Computed values

| Compound | System | Theory | Remark | Result |
|---|---|---|---|---|
| interstitial C solute at the 48.9° asymmetric Σ51 GB, (1 4̄ 0)/(1̄0 2̄ 7), in bcc Mo | site ranked 64 of 123 from the most stable by a learned potential, 0.81 solute atoms per nm² | r2SCAN + Landauer transport | this method missed its lab check on pure metals' clean boundaries | increase in resistance-area product over the clean boundary 0.045 fΩ m²; resistance–area product (RA) 1.06 fΩ m²; average electron reflection coefficient, incident from the (1 4̄ 0) grain 57.4 %; average electron reflection coefficient, incident from the (1̄0 2̄ 7) grain 55.3 %; areal Landauer conductance 0.5295 ×10¹⁵ S/m² |
| titanium at a Σ7 (0001) twist boundary in hexagonal close-packed ruthenium | substituting for Ru, 0.75 solute atoms per nm² | LAK + Landauer transport | the same calculation in r2SCAN missed its lab check on pure metals' clean boundaries; may not be converged | increase in resistance-area product over the clean boundary 0.018 fΩ m²; resistance–area product (RA) 0.651 fΩ m²; ⟨R⟩, average electron reflection probability 52.4 %; areal Landauer conductance 0.8053 ×10¹⁵ S/m² |